Task: estimate the GGA-PBEsol result for tetragonal perovskite TiPbO3 (-2% equibiaxial strain in (001)).
Answer: directionally averaged hole effective mass (harmonic mean) 0.494 m_e, G_VRH 40.99 GPa, E_Hill 103.8 GPa, elastic stiffness constant C11 220.7 GPa, elastic stiffness constant C12 107.0 GPa and elastic stiffness constant C13 69.21 GPa
Measurements on unstrained TiPbO3 (P4mm) find a Young's modulus of 81 GPa (298 K). Measurements on unstrained TiPbO3 (tetragonal, P4mm) find a C11 of 237 GPa, a C12 of 90 GPa and a C13 of 70 GPa.

Task: estimate the GLLB-SC result for fluorite CdF2 (space group Fm-3m) (at 10 GPa).
Answer: directionally averaged hole effective mass (harmonic mean) 2.227 m_e

Q: What does LDA give for Al2InSb3 (space group I-4m2, no. 119)?
A: The directionally averaged hole effective mass (harmonic mean) is 0.106 m_e.

Task: estimate the GGA-PBEsol result for CaCd2As2 (space group P-3m1) (on the lattice of CaZn2As2).
Answer: directionally averaged hole effective mass (harmonic mean) 0.117 m_e